DFT results

With r²SCAN, we obtain for an O atom (bonded to 2 Ga and 1 Zn; 3.47 Å from the defect) at interstitial H (charge -1; as H on metal; nearest metals Zn at 1.7 Å, Ga at 1.7 Å, Ga at 3.1 Å, In at 3.4 Å and In at 3.4 Å) in non-crystalline InGaZnO4 (remark: such values missed their lab check; a learned potential made the glass; usually not the lowest form at this charge; includes a lasting rearrangement of the glass) an electric quadrupole coupling constant C_Q of the O-17 nucleus of 4.76 MHz and a η (EFG) of 0.59.